When a substitutional Mn impurity at the Al site (Mn_Al) in orthorhombic AlPd2 (space group Pnma, orthorhombic) (1 out of 8) is calculated with HSE12s, the density of states within about 0.4 eV of the Fermi level is 0.284 states/eV per atom, the spin polarisation near the Fermi level is 0.19 %, the net spin moment of the cell is 4.793 μB and the largest spin moment on one atom is 4.503 μB. When a substitutional Be impurity at the Al site (Be_Al) in cubic Al12W (space group Im-3, cubic) (with 8.33% beryllium) is calculated with hybrid DFT (HSE06), the density of states within about 0.4 eV of the Fermi level is 0.344 states/eV per atom. When a neutral La vacancy (V_La) (site 3 of 5) in tetragonal ScY3La12 (space group P4/mmm, tetragonal) (supercell of 32 atoms) is calculated with DFT-PBEsol, the density of states within about 0.4 eV of the Fermi level is 1.490 states/eV per atom. When cubic CuNi3O (space group Pm-3m, cubic) is calculated with OFR2, the density of states within about 0.4 eV of the Fermi level is 1.097 states/eV per atom. When Al substituting for Pt (site 2 of 3) in Y2Pt4NiGa3 (space group C222) (1 in 12) is calculated with SG4, the density of states within about 0.4 eV of the Fermi level is 0.592 states/eV per atom. We ran DFT (r2SCAN) on tetragonal InPt2MgBa (space group I-4m2, tetragonal) and found that its density of states within about 0.4 eV of the Fermi level is 0.456 states/eV per atom. We ran hybrid DFT (HSE06) on a substitutional Lu impurity at the Sc site (Lu_Sc) (site 1 of 3) in tetragonal Au4RuSc5 (space group P4/mmm, tetragonal) (with 20% lutetium) and found that its density of states within about 0.4 eV of the Fermi level is 0.448 states/eV per atom. When triclinic PbSn2Si3C4Ge2 (space group P1, triclinic) is calculated with DFT (r2SCAN), the density of states within about 0.4 eV of the Fermi level is 0.179 states/eV per atom. When a substitutional Ir impurity at the Cu site (Ir_Cu) (site 2 of 2) in tetragonal Cu3AsSe4 (space group I-42m, tetragonal) (1 out of 12) is calculated with r2SCAN+SOC, the density of states within about 0.4 eV of the Fermi level is 0.377 states/eV per atom. When hexagonal MoZrHfN3 (space group P-6m2, hexagonal) is calculated with DFT (r2SCAN), the density of states within about 0.4 eV of the Fermi level is 0.523 states/eV per atom. We ran HSE12s on delta-Al3Ni2 (space group P-3m1) and found that its density of states within about 0.4 eV of the Fermi level is 0.229 states/eV per atom. When Pb substituting for Ge in A15 Nb3Ge (space group Pm-3n) (1 in 8) is calculated with DFT (r2SCAN), the density of states within about 0.4 eV of the Fermi level is 1.022 states/eV per atom. We ran mBEEF on orthorhombic Ti2NbSr3O9 (space group Cmmm, orthorhombic) and found that its density of states within about 0.4 eV of the Fermi level is 0.192 states/eV per atom. We ran BEEF-vdW on rhombohedral W2NbTaC3 (space group R3m, rhombohedral) and found that its density of states within about 0.4 eV of the Fermi level is 0.455 states/eV per atom. When orthorhombic Bi4Ag3MgSr2 (space group C222, orthorhombic) is calculated with HISS, the density of states within about 0.4 eV of the Fermi level is 0.105 states/eV per atom. When a neutral Pd vacancy (V_Pd) in cubic PdCo4Zr (space group F-43m, cubic) (supercell of 24 atoms) is calculated with r2SCAN+rVV10, the density of states within about 0.4 eV of the Fermi level is 0.894 states/eV per atom, the spin polarisation near the Fermi level is -61.02 %, the net spin moment of the cell is 24.06 μB and the largest spin moment on one atom is 1.823 μB. When a neutral Rh vacancy (site 1 of 2) in Rh3Pt (space group I4/mmm) (32-atom cell) is calculated with hybrid DFT (HSE06), the density of states within about 0.4 eV of the Fermi level is 1.062 states/eV per atom. We ran optB88-vdW on Sb substituting for Nb (site 1 of 2) in a sheet of Nb2Se3 (1 in 14) (remark: doubtful: the average over energy may be far from the value at the Fermi level itself, and can even change the other way) and found that its density of states within about 0.4 eV of the Fermi level is 0.456 states/eV per atom. We ran DFT (r2SCAN) on N substituting for O in Nb6O (space group C2/m) (1 in 4) and found that its density of states within about 0.4 eV of the Fermi level is 0.678 states/eV per atom. When neutral antisite Hf on the Sc sublattice (Hf_Sc) in hexagonal Zn6HfSc2 (space group P6/mmm, hexagonal) (supercell of 27 atoms) is calculated with DFT-PBEsol, the density of states within about 0.4 eV of the Fermi level is 0.663 states/eV per atom. When a neutral O vacancy (V_O) in rhombohedral Sc2NO (space group R-3m, rhombohedral) (supercell of 28 atoms) is calculated with hybrid DFT (HSE06), the density of states within about 0.4 eV of the Fermi level is 0.225 states/eV per atom. When neutral interstitial Ar (Ar_i) in trigonal Al5NiSc3 (space group P31m, trigonal) (supercell of 27 atoms) is calculated with AM05, the density of states within about 0.4 eV of the Fermi level is 0.413 states/eV per atom. When rhombohedral Mo2Zr2C3 (space group R3m, rhombohedral) is calculated with OFR2, the density of states within about 0.4 eV of the Fermi level is 0.551 states/eV per atom. We ran DFT (r2SCAN) on Rh substituting for Co in CaCo2In9 (space group P6/mmm) (1 in 6) and found that its density of states within about 0.4 eV of the Fermi level is 0.308 states/eV per atom. When C substituting for N (site 1 of 2) in Ga5AlN2As4 (space group Cm) (1 in 6) is calculated with N12, the density of states within about 0.4 eV of the Fermi level is 0.132 states/eV per atom. When NbW3S8 (space group Pm) is calculated with GFN1-xTB (tight binding), the density of states within about 0.4 eV of the Fermi level is 0.436 states/eV per atom. When orthorhombic GaPt10Ir2Mn3 (space group Pmm2, orthorhombic) (two solute atoms near each other) is calculated with hybrid DFT (HSE06), the density of states within about 0.4 eV of the Fermi level is 0.464 states/eV per atom, the spin polarisation near the Fermi level is 10.20 %, the net spin moment of the cell is 14.18 μB and the largest spin moment on one atom is 4.342 μB. When a substitutional F impurity at the N site (F_N) (next to 2 Hf, 3 Nb and 1 Zr) in monoclinic Nb2ZrHfN4 (space group C2/m, monoclinic) (with 12.5% fluorine) is calculated with DFT-PBEsol, the density of states within about 0.4 eV of the Fermi level is 0.322 states/eV per atom. When PtAu2 (space group I4/mmm) is calculated with hybrid DFT (HSE06), the density of states within about 0.4 eV of the Fermi level is 0.314 states/eV per atom. When a neutral Se vacancy (V_Se) (site 4 of 4) in monoclinic Pt2SnTiSe8 (space group C2/m, monoclinic) (supercell of 24 atoms) is calculated with r2SCAN+rVV10, the density of states within about 0.4 eV of the Fermi level is 0.229 states/eV per atom. We ran vdW-DF-cx on a substitutional Mo impurity at the Cr site (Mo_Cr) in alpha-Cr2Ti (1 out of 16) and found that its density of states within about 0.4 eV of the Fermi level is 0.686 states/eV per atom. We ran r2SCAN+SOC on a substitutional Cu impurity at the Ru site (Cu_Ru) in tetragonal AlRu2Si (space group P4/mmm, tetragonal) (1 out of 16) and found that its density of states within about 0.4 eV of the Fermi level is 0.263 states/eV per atom.